Computed values

| crystal | symmetry | case | theory | remark | result |
|---|---|---|---|---|---|
| TiNbW2N4 | Pmm2 | - | DFT (r2SCAN) | - | DOS within ~0.4 eV of EF 0.306 states/eV per atom |
| NbIrCuAl | F-43m, #216 | (110) face, d_slab = 6.5 Å | DFT (LDA) | doubtful: it includes the strain energy of another functional's geometry | surface energy γ 2.47 J m⁻² |
| InAl3N2P2 | P3m1 | (11-20) surface, 5.3 Å film | HSEsol | - | theoretical minimum direct energy gap 1.878 eV |
| Fe5Pt2PdNi2 | P4mm | - | SOGGA | - | DOS within ~0.4 eV of EF 0.831 states/eV per atom; spin polarisation of the electronic states near the Fermi level -44.54 %; maximum spin magnetic moment on a single atom 2.805 μB |
| Ir2RhAl3 | P4/mmm, #123 | v_Ir×, supercell of 24 atoms | rev-vdW-DF2 | - | DOS within ~0.4 eV of EF 0.279 states/eV per atom |
| Mo4Pd5Pt3 | C2, #5 | - | DFT-PBEsol | - | average volume per atom 14.7 Å3/atom |
| PtAg15 | P-6m2, #187 | C_i×, supercell of 32 atoms | DFT (r2SCAN) | - | DOS within ~0.4 eV of EF 0.261 states/eV per atom |
| ordered Mg0.2Cd0.8Te | R3m, #160 | - | SG4 | doubtful: it includes the strain energy of another functional's geometry | ΔEf -0.41 eV per atom |
| CaZnGe | P31m, #157 | Ca_Ge× (3-fold site), supercell of 27 atoms | DFT (r2SCAN) | - | avg. 1NN radial relaxation around the defect (+ outward, − inward) 0.212 Å; maximum host-atom displacement 0.278 Å |
| NiIn3 | P4_2/mnm, #136 | - | vdW-DF-cx | - | DOS within ~0.4 eV of EF 0.472 states/eV per atom |
| LaScAs2Te2 | Pmn2_1, #31 | - | hybrid DFT (HSE06) | - | average distance from La to its 9 nearest neighbors 3.221 Å |
| Y5SnTe4 | I4/m | neutral Sn interstitial, 30-atom cell | WC | - | DOS within ~0.4 eV of EF 0.411 states/eV per atom |
| PtS | P42/mmc | Lu substituting for Pt, 1 in 16 | DFT-PBEsol | - | energy of substitution -2.40 eV |
| WPtNi2 | I-4m2 | neutral W-on-Ni antisite (site 2 of 2), 36-atom cell | DFT-PBEsol | - | DOS within ~0.4 eV of EF 0.729 states/eV per atom |
| Na2SrO2 | P-3m1 | (11-20) surface, 5.6 Å film | HISS+SOC | - | theoretical band gap Eg 3.20 eV |
| YSc2Pd4Zn | R-3m, #166 | La_Y, substitution level 1/4 | BEEF-vdW | doubtful: it includes the strain energy of another functional's geometry | energy of substitution 0.45 eV |
| C15 Laves phase TaV2 | - | Bi_Ta, x_Bi = 25% | vdW-DF-cx | - | DOS within ~0.4 eV of EF 1.075 states/eV per atom |
| LaIr2In2 | I4/mmm, #139 | (100) face, d_slab = 8.6 Å | HSEsol+SOC | - | DOS within ~0.2 eV of EF 0.453 states/eV per atom |
| BaHfS3 | Cmcm | - | PET-OMAD-S (machine-learned potential) | - | lowest ω_opt(Γ) (< 0 if imaginary) 18.18 cm⁻¹ |
| MgVO3 | Cmcm, #63 | Co_Mg, substitution level 1/6 | hybrid DFT (HSE06) | - | theoretical max. energy gap near EF 3.996 eV; theoretical electronic gap between occupied and empty levels 3.996 eV; net magnetic moment of the simulation cell (spin only) 9 μB; maximum spin magnetic moment on a single atom 2.635 μB |
| Ca3SbBr3 | Pm-3m, #221 | - | hybrid DFT (HSE06) | - | theoretical band gap Eg 2.51 eV |
| ordered K0.5Na0.5AlSi | P4mm, #99 | Ga_Al, substitution level 1/16 | DFT (r2SCAN) | - | a 4.164 Å; c-axis length 8.072 Å; average distance from the impurity site to the 4 nearest atoms 2.577 Å; relative change in volume per atom 0.006 % |
| TaW2Mo5 | I4/mmm, #139 | v_W×, supercell size: 32 atoms, reference: pure elements | DFT-PBEsol | - | E_form 3.98 eV |
| LaAuCu2 | - | (11-20) film, about 9 Å thick (on the ordered crystal's own axes), with Zn for the outermost Au | DFT-PBEsol | - | mean nearest-neighbour distance 2.603 Å; geometric thickness (center to center of the outermost atoms) 6.372 Å; minimum distance d_min from a substitution site to any atom in the rest of the slab 2.556 Å |